Computed values

## the gas-phase dissociative electron attachment e⁻ + SiH2(NEt2) → SiH(NEt2)⁻ + H
r²SCAN-D4//ωB97X-D3(BJ) results
remark: not checked against measurements
thermochemical reaction threshold ΔE(0 K): 2.06 eV